[PBEsol, Reuss's bound at 300 K] B2 ScAg [Pm-3m]: bulk modulus in the Reuss approximation at 300 K calculated with the PBEsol functional = 87 GPa
[PBEsol, Reuss's bound at 300 K] Lu2Ni2Zn15 [R-3m]: bulk modulus in the Reuss approximation at 300 K calculated with the PBEsol functional = 97.3 GPa
[PBEsol, Reuss's bound at 300 K] yttrium aluminum silicide (YAlSi) [P-6m2, #187]: bulk modulus in the Reuss approximation at 300 K calculated with the PBEsol functional = 82 GPa
[PBEsol, Reuss's bound at 300 K] neodymium thorium nitride (Nd3ThN4) [Pm-3m, #221]: bulk modulus in the Reuss approximation at 300 K calculated with the PBEsol functional = 158 GPa
[PBEsol, Reuss's bound at 300 K] TbNbO4 [C2/c]: bulk modulus in the Reuss approximation at 300 K calculated with the PBEsol functional = 145.4 GPa
[PBEsol, Reuss's bound at 300 K] zinc blende ZnSe [F-43m, #216]: bulk modulus in the Reuss approximation at 300 K calculated with the PBEsol functional = 63 GPa; vs lab value: bulk modulus = 60 GPa (zincblende)
[PBEsol, Reuss's bound at 300 K] fcc scandium dihydride: bulk modulus in the Reuss approximation at 300 K calculated with the PBEsol functional = 92 GPa; vs lab value: bulk modulus = 114 GPa
[PBEsol, Reuss's bound at 300 K] praseodymium titanium nitride (PrTiN2) [Pmmn, #59]: bulk modulus in the Reuss approximation at 300 K calculated with the PBEsol functional = 171 GPa
[PBEsol, Reuss's bound at 300 K] Ti3Nb2Si3C [P6_3/mcm, #193]: bulk modulus in the Reuss approximation at 300 K calculated with the PBEsol functional = 177.3 GPa
[PBEsol, Reuss's bound at 300 K] Dy-Tl-In compound DyTl2In [P4/mmm, #123]: bulk modulus in the Reuss approximation at 300 K calculated with the PBEsol functional = 55.3 GPa
[PBEsol, Reuss's bound at 300 K] lanthanum nickel phosphide (LaNi2P2) [I4/mmm, #139]: bulk modulus in the Reuss approximation at 300 K calculated with the PBEsol functional = 118.6 GPa
[PBEsol, Reuss's bound at 300 K] MnP-type tungsten phosphide: bulk modulus in the Reuss approximation at 300 K calculated with the PBEsol functional = 228 GPa
[PBEsol, Reuss's bound at 300 K] Li-Au-Zn compound Li6AuZn [Pm-3, #200]: bulk modulus in the Reuss approximation at 300 K calculated with the PBEsol functional = 26.1 GPa
[PBEsol, Reuss's bound at 300 K] ErCuSi [P63/mmc]: bulk modulus in the Reuss approximation at 300 K calculated with the PBEsol functional = 98 GPa
[PBEsol, Reuss's bound at 300 K] radium gold germanide (Ra2Au3Ge5) [Ibam, #72]: bulk modulus in the Reuss approximation at 300 K calculated with the PBEsol functional = 64.9 GPa